DFT results

Calculations on an In atom (bonded to 6 O; 3.09 Å from the defect) at interstitial H (charge -1; as H on metal; nearest metals In at 2.0 Å, In at 2.0 Å, Zn at 2.4 Å, Zn at 2.9 Å and In at 3.1 Å) in InGaZnO4 (amorphous, low density, 5.53 g/cm³) with LAK on r2SCAN geometries (remark: such values missed their lab check, which had only other elements; a learned potential made the glass; usually not the lowest form at this charge) yield a QCC C_Q for In-115 of -311 MHz.